Formula & System & Theory & Remark & ¹⁷⁷Hf HFC principal value Aii (lowest in magnitude) [MHz] & Intermediate-magnitude principal value of the ¹⁷⁷Hf hyperfine tensor [MHz] & Largest-magnitude principal value of the ¹⁷⁷Hf hyperfine tensor [MHz] \\
\hline
monoclinic hafnium dioxide & (Si_Hf + Ti_Hf) complex, charge -1, spin 1/2, about C1 symmetry, nucleus: Hf with 7 O at 2.05 to 2.25 Å, 3.33 Å from the atom with the most spin & HSE06 hybrid DFT & hardly checked against measurements for such a metal; the isotropic part lacks core polarization & 10.2 & 10.8 & 11.2 \\